{"formula": "MgFe₆As₄", "sg": "P6̄m2", "xc": "GGA-PBEsol", "net magnetic moment μ [μ_B/atom]": 0.24}
{"formula": "Ca₄Ir₂Co₂AlGa", "sg": "C2", "xc": "optPBE-vdW", "net magnetic moment μ [μ_B/atom]": 0.15}
{"formula": "CoFe₃Ni₄", "sg": "P4/mmm", "xc": "SCAN+rVV10", "net magnetic moment μ [μ_B/atom]": 1.65}
{"formula": "Cr2Br7Cl", "sg": "Cm", "case": "on the lattice of Mo2Br7Cl", "xc": "PBE0-1/3", "net magnetic moment μ [μ_B/atom]": 0.40}
{"formula": "SnFeH", "sg": "Pmma", "xc": "GGA-PBEsol", "net magnetic moment μ [μ_B/atom]": 0.33}
{"formula": "CoB₂O₄ (cobalt metaborate)", "sg": "C2/c", "case": "uudd state", "xc": "PBEsol+U", "net magnetic moment μ [μ_B/atom]": 0.00}
{"formula": "FeRu2Ga", "sg": "Fm-3m", "case": "at 6 GPa", "xc": "LDA", "net magnetic moment μ [μ_B/atom]": 0.69}
{"formula": "Hf₅TaVC₃", "sg": "P3m1", "case": "under an applied pressure of 1.5 GPa", "xc": "WC", "net magnetic moment μ [μ_B/atom]": 0.11}